Simulation summary

CHC(CF3)O/Rh(111) / rev-vdW-DF2 / minimum adsorbate–surface C–Rh distance: 2.01 angstrom / minimum adsorbate–surface O–Rh distance: 2.03 angstrom / d_C–H of the adsorbed species: 1.11 angstrom / longest C–C bond in the adsorbed species: 1.53 angstrom / d_C–O of the adsorbed species: 1.32 angstrom / d_C–F of the adsorbed species: 1.35 angstrom